Simulation summary

GGA-PBEsol predicts that the (100) surface of LaBS3 (P21/m) (10.0 Å film) has a surface energy of 0.25 J m-2.
DFT-LDA gives a trigonal Ag3Rh2Mg4(10-10) slab (P-3m1) (7.7 Å film) an electron work function of 3.80 eV.
HSE12 predicts that a monoclinic Cu2MgSiSSe3(010) slab (Cm) (11.9 Å film) has a computed min. direct gap of 2.977 eV.
GGA-PBEsol gives a tetragonal Ir2UGe2(100) slab (P4/nmm) (8.3 Å film) (remark: not the ground state) a N(E) within ~0.2 eV of EF of 1.418 states/eV per atom and a DOS spin polarization near EF of 69.34 %.
HSE gives a tetragonal InZnHf2(110) slab (P4/mmm) (4.3 Å film) a computed band gap of 0.00 eV.
HISS gives a gold-for-tin substitution in cubic SnTi3 (Pm-3m) (1 in 8) a N(E) within ~0.4 eV of EF of 0.806 states/eV per atom.
r²SCAN+rVV10 gives a neutral P-on-Al antisite in Ga2AlBP4 (P3m1) (32-atom cell, from the pure elements) (remark: doubtful) an E_form of 2.87 eV.
r²SCAN gives a lead-for-indium substitution (site 2 of 4) in tetragonal In7P5As2 (I-4m2) (1 in 14) (remark: doubtful) a substitution energy E_sub of 1.44 eV.
HISS+SOC predicts that the (001) surface of orthorhombic Lu2Te3 (lutetium(III) telluride) (Fddd) (6.3 Å film) has a computed band gap of 2.00 eV.
r²SCAN predicts that Zn substituting for Cu in LaCu4Ga (F-43m) (1 in 16) has a lattice parameter a of 7.254 Å, a mean dopant-site bond length (CN = 6) of 2.565 Å and a relative change in volume per atom of 0.856 %.
GGA-PBEsol gives a hexagonal InCa3O(11-20) slab (P6_3/mmc) (10.2 Å film) a N(E) within ~0.2 eV of EF of 0.720 states/eV per atom.
MACE-MPA-0 (machine-learned potential) gives a tetragonal Sn2Ti2Sc2N(001) slab (I4/mmm) (7.4 Å film) a surface energy of 0.66 J m-2.
HISS gives a tetragonal TaHfSi(100) slab (P4/nmm) (9.5 Å film) an electron work function of 4.34 eV.
r²SCAN predicts that trigonal Al3Ru6TaTi2 (P-3m1) has an atomic volume of 14.1 Å³ per atom.
GGA-PBEsol predicts that Hf4NbVGe4 (P4/m) has a vL (polycrystal) of 5.155 km/s, an isotropic aggregate VS of 3.027 km/s and an elastic Debye temperature θD of 386.5 K.
DFT-LDA predicts that triclinic GaAlMgS2Se2 (P1) has a conduction-band effective mass of 0.23 m_e.
GGA-PBEsol predicts that the (100) surface of AgNiO2 (C2/m) (15.6 Å film) (remark: doubtful) has an electron work function of 5.24 eV.
BEEF-vdW gives In substituting for Pb in Ca5Pb3 (P63/mcm) (1 in 12) (remark: doubtful: it includes the strain energy of another functional's geometry) a substitution energy E_sub of 0.33 eV.
r²SCAN predicts that a silver-for-gold substitution in rhombohedral Sn6AuCo (R-3) (1 in 4) has a substitution energy E_sub of 0.62 eV.
HSE gives the (101) surface of U3Si (I4/mcm) (9.7 Å film) an electron work function of 3.55 eV.
CAM-B3LYP predicts that RbBe4As2P (C2/m) (remark: doubtful: it includes the strain energy of another functional's geometry) has a ΔH_mix relative to RbBe4P3 (R-3m) and RbBe4As3 (R-3m) of 17.14 meV atom⁻¹.
r²SCAN gives a neutral bismuth antisite on the calcium site in tetragonal Bi4GaCa2 (I4/mmm) (28-atom cell) a N(E) within ~0.4 eV of EF of 0.400 states/eV per atom.
HSE predicts that a rhombohedral ZrSrPI(11-20) slab (R3m) (8.1 Å film) (remark: doubtful: it includes the strain energy of another functional's geometry) has a surface energy of 0.56 J m-2.
GGA-PBEsol predicts that a MAX-phase niobium gallium carbide(11-20) slab (7.8 Å film) has a surface energy of 2.75 J m-2.
MACE-MPA-0 (machine-learned potential) predicts that trigonal BiPbSbO6 (P312) has a Voigt–Reuss–Hill shear modulus of 36.86 GPa, a Young's modulus (Voigt–Reuss–Hill average) of 95.84 GPa, a highest phonon frequency at q = 0 for the cell used in the calculation of 588.0 cm-1, a ΔH_mix relative to PbSb2O6 (P-31m) and PbBi2O6 (P-31m) of 4.144 meV atom⁻¹, a Voigt-Reuss-Hill Poisson ratio ν_VRH of 0.300 and a vL (polycrystal) of 4.213 km/s.
HSE gives a hafnium-for-zirconium substitution in tetragonal BiZrSc (I4/mmm) (1 in 10) a substitution energy E_sub of 0.34 eV.
r²SCAN+D3(BJ) predicts that an isolated sheet of trigonal MnS2O6F2 (manganese(II) fluorosulfate) (P-3) (3 layers) has a largest single-site spin moment (m_max) of 4.445 μB.
DFT-LDA gives tetragonal Cu2Ag3 (I4/mmm) (remark: doubtful: it includes the strain energy of another functional's geometry) a heat of formation of 0.06 eV per atom.
GGA-PBEsol gives a palladium-for-nickel substitution (site 2 of 3) in orthorhombic Ni5Co (Cmmm) (1 in 30) a lattice parameter a of 3.482 Å, a length of lattice vector b of 10.46 Å, a cell length c of 3.472 Å, a mean dopant-site bond length (CN = 12) of 2.509 Å and a relative change in volume per atom of 1.300 %.
r²SCAN gives monoclinic Sn6SSe5 (C2/m) a lattice parameter a of 7.323 Å, a length of lattice vector b of 12.72 Å, a cell length c of 7.332 Å, a crystallographic density Dx of 5.879 g/cc, an average nearest-neighbor distance of 2.957 Å and a lattice angle β of the conventional cell of 109.5 deg.
GGA-PBEsol gives a bismuth-for-silicon substitution in tetragonal ZnAg2SiTe4 (I-4) (1 in 5) (remark: doubtful) a net spin magnetisation per cell of 0.320 μB and a largest single-site spin moment (m_max) of 0.026 μB.
r²SCAN gives a palladium-for-nickel substitution in tetragonal Ni2PtFe (P4/mmm) (1 in 16) a N(E) within ~0.4 eV of EF of 0.631 states/eV per atom, a DOS spin polarization near EF of -59.58 %, a net spin magnetisation per cell of 41.45 μB and a largest single-site spin moment (m_max) of 3.318 μB.